Simulation summary

According to rev-vdW-DF2//r2SCAN+rVV10, the reaction Si2Cl6 → Si(SiCl3)Cl2* + Cl* at a full inhibitor layer of butanethiol (bound by BuSH → C4H9S* + ½ H2; 5.6 per nm²) on clean TiN(100) (A = 1.78 nm² per cell) (remark: not checked against measurements; from a constrained structure, not a true saddle; the reference layer relaxed to a lower form) has a ΔE_TS (vs. separated reactants) of 3.47 eV, a barrier height measured from the adsorbed state of 3.81 eV and an inhibitor-induced shift in transition-state energy (inhibited minus uninhibited surface, each at its best site) of 6.07 eV.
According to r2SCAN+rVV10, the reaction MoCl5 → MoCl4* + Cl* at a full inhibitor layer of imidazole (bound by imidazole → C3H3N2* + ½ H2; 6.1 per nm²) on clean W(110) (A = 1.48 nm² per cell) (remark: not checked against measurements; the inhibitors move aside, over an unknown barrier) has a ΔE_TS (vs. separated reactants) of -2.17 eV and an inhibitor-induced shift in transition-state energy (inhibited minus uninhibited surface, each at its best site) of 4.59 eV.
According to ωB97M-V//r2SCAN+rVV10, the reaction O-H* + Hf(NMe2)4 → O-Hf(NMe2)3* + HNMe2 (Hf(NMe2)4 = tetrakis(dimethylamido)hafnium) at a full inhibitor layer of (dimethylamino)trimethylsilane (bound by SiMe3(NMe2) + H* → SiC3H9* + C2H7N; 3.1 per nm²) on hydroxylated monoclinic HfO2(-111), with 2.3 terminal OH and 2.3 bridging OH per nm² (1.31 nm² cell) (remark: not checked against measurements; from a constrained structure, not a true saddle) has a ΔE_TS (vs. separated reactants) of 3.64 eV, a barrier height measured from the adsorbed state of 4.41 eV and an inhibitor-induced shift in transition-state energy (inhibited minus uninhibited surface, each at its best site) of 6.68 eV.
According to optB88-vdW//r2SCAN+rVV10, the reaction Ru(EtCp)(NC4H4) → C11H12NRu* + H* (by C-H scission; Ru(EtCp)(NC4H4) = (ethylcyclopentadienyl)(pyrrolyl)ruthenium) at a full inhibitor layer of aniline (bound by aniline → C6H6N* + ½ H2; 5.4 per nm²), less one molecule per cell, on clean Cu(111) (A = 1.48 nm² per cell) (remark: not checked against measurements; the top may be a constrained point on the way into the layer) has a ΔE_TS (vs. separated reactants) of 1.73 eV, a barrier height measured from the adsorbed state of 2.50 eV and an inhibitor-induced shift in transition-state energy (inhibited minus uninhibited surface, each at its best site) of 1.28 eV.
At the optB88-vdW//r2SCAN+rVV10 level, the reaction Hf(NMe2)4 → C8H23HfN4* + H* (by C-H scission; Hf(NMe2)4 = tetrakis(dimethylamido)hafnium) at a full inhibitor layer of (diethylamino)trimethylsilane (bound by SiMe3(NEt2) → SiC7H18N* + ½ H2; 1.9 per nm²), less one molecule per cell, on clean Ru(0001) (A = 1.57 nm² per cell) (remark: not checked against measurements; an unconfirmed saddle) shows a ΔE_TS (vs. separated reactants) of -2.59 eV, a barrier height measured from the adsorbed state of 0.45 eV and an inhibitor-induced shift in transition-state energy (inhibited minus uninhibited surface, each at its best site) of 0.14 eV.
At the optB88-vdW//r2SCAN+rVV10 level, the reaction [C6H5O]* + MoCl5 → Cl* + [C6H5O]MoCl4 at a full inhibitor layer of phenol (bound by phenol + OH* → C6H5O* + H2O; 4.1 per nm²), less one molecule per cell, on a-SiO2 slab with 4.1 surface OH per nm² (A = 1.45 nm² per cell) (remark: not checked against measurements; an unconfirmed saddle; one patch of a glass that a learned potential made; the slab has a lower form) shows a ΔE_TS (vs. separated reactants) of 0.63 eV and a barrier height measured from the adsorbed state of 1.50 eV.